When HfI4 adsorbed on methylated amorphous SiO2 (a model of SiOCH), with 2.8 Si-CH3 and 1.4 OH per nm² (1.45 nm² cell, gas at 10 Pa) is calculated with transition-state theory on ωB97M-V//r²SCAN+rVV10 (remark: not checked against measurements; one patch of a glass that a learned potential made; the slab may have a lower form), the log10(θ) at adsorption-desorption equilibrium for the intact molecule, 250 °C, reactions ignored is -3.8.